Computed values

Crystal	Symmetry	Theory	Result
Ti4P3	I-43d	r²SCAN	average vibrational frequency of the titanium atoms 216 cm⁻¹; average vibrational frequency of the phosphorus atoms 309 cm⁻¹
Hg2CdTe2Se	Cmc21	r2SCAN+rVV10	average vibrational frequency of the mercury atoms 58 cm⁻¹; average vibrational frequency of the cadmium atoms 95 cm⁻¹; average vibrational frequency of the tellurium atoms 109 cm⁻¹; average vibrational frequency of the selenium atoms 144 cm⁻¹
TiGeMoO6	P-31c	r2SCAN+U	average vibrational frequency of the titanium atoms 293 cm⁻¹; average vibrational frequency of the germanium atoms 267 cm⁻¹; average vibrational frequency of the molybdenum atoms 232 cm⁻¹; average vibrational frequency of the oxygen atoms 458 cm⁻¹
NaPO3	P-1	r²SCAN	average vibrational frequency of the sodium atoms 194 cm⁻¹; average vibrational frequency of the phosphorus atoms 635 cm⁻¹; average vibrational frequency of the oxygen atoms 519 cm⁻¹